DFT results

| crystal | system | functional | remark | net s spin on the atom (in its PAW sphere) [electrons] |
|---|---|---|---|---|
| InGaZnO$_4$ in the amorphous state | H atom (neighbours Zn at 1.72 Å (which has 3 O), Zn at 1.81 Å (4 O); nearest O at 2.46 and 2.49 Å; H at 2.21 Å) with the most spin in its sphere at an O vacancy holding two H (charge +1; as two H on metals; the missing O was bonded to 1 Ga and 3 Zn; nearest metals Zn at 1.8 Å, Zn at 1.9 Å, Zn at 2.6 Å, Ga at 3.1 Å and In at 3.4 Å) | HSE06 on r²SCAN geometries | a learned potential made the glass; the structure isn't a minimum in HSE06; this form is never the stable one in HSE06 | 0.215 |